Computed values

At the DFT-r2SCAN level, hexagonal NbNaO2 in P-6m2 shows a density of 5.60 g/cm³ and a cohesive energy of 5.75 eV/atom.
According to DFT-r2SCAN, triclinic Lu4Te5 in P-1 has a density of 8.23 g/cm³, an energy above competing phases of -2 meV/atom, a cohesive energy of 4.65 eV/atom and a states at Fermi level of 0.35 per eV per atom.
According to r2SCAN+rVV10, CsPt3In5Ga in P-3m1 has a density of 8.55 g/cm³, an energy above competing phases of 53 meV/atom, a cohesive energy of 4.03 eV/atom and a states at Fermi level of 0.43 per eV per atom.
At the DFT-r2SCAN level, Ni14Cu10Ag3 in P-3m1 shows a density of 9.38 g/cm³, an energy above competing phases of 115 meV/atom, a cohesive energy of 4.06 eV/atom and a states at Fermi level of 0.72 per eV per atom.
According to DFT-r2SCAN, monoclinic Fe3VB4 in P21/m has a density of 6.51 g/cm³, an energy above competing phases of 40 meV/atom, a cohesive energy of 5.84 eV/atom and a states at Fermi level of 0.42 per eV per atom.
At the DFT-HSE06 level, monoclinic InMg14LiSeS15 in P2/m shows a density of 2.97 g/cm³.
According to r2SCAN+rVV10, BaCu2O4 in Pnma has a density of 5.08 g/cm³, an energy above competing phases of 33 meV/atom and a cohesive energy of 4.57 eV/atom.
According to r2SCAN+U, triclinic Ni2Si4O11 in P1 has a density of 3.01 g/cm³ and an energy above competing phases of 128 meV/atom.
At the DFT-r2SCAN level, tetragonal Au2Ir2Cr3 in I4/mmm shows a density of 14.89 g/cm³, an energy above competing phases of 38 meV/atom, a cohesive energy of 4.66 eV/atom and a states at Fermi level of 0.80 per eV per atom.
At the DFT-r2SCAN level, monoclinic Ti3Sc2C4 in C2/m shows a density of 4.21 g/cm³, an energy above competing phases of 42 meV/atom, a cohesive energy of 6.65 eV/atom and a states at Fermi level of 0.37 per eV per atom.
According to DFT-r2SCAN, triclinic W24N47Cl in P1 has a density of 5.78 g/cm³, an energy above competing phases of 196 meV/atom and a cohesive energy of 6.09 eV/atom.
At the DFT-r2SCAN level, LiSrBiMoO6 in P21/m shows a density of 5.07 g/cm³, an energy above competing phases of 48 meV/atom and a cohesive energy of 5.09 eV/atom.
At the optB86b-vdW level, hexagonal SnH6C2P2O6 in P63 shows a density of 2.42 g/cm³ and an energy above competing phases of 12 meV/atom.
According to DFT-r2SCAN, tetragonal Ti2HfBa3N6 in P4/nmm has a density of 6.41 g/cm³, an energy above competing phases of 8 meV/atom and a cohesive energy of 5.75 eV/atom.
According to r2SCAN+rVV10, orthorhombic GaBeAgTe3 in P212121 has a density of 5.56 g/cm³, an energy above competing phases of 60 meV/atom and a cohesive energy of 3.23 eV/atom.
According to DFT-r2SCAN, WP8O14 in R-3m has a density of 3.57 g/cm³, an energy above competing phases of 26 meV/atom and a cohesive energy of 5.09 eV/atom.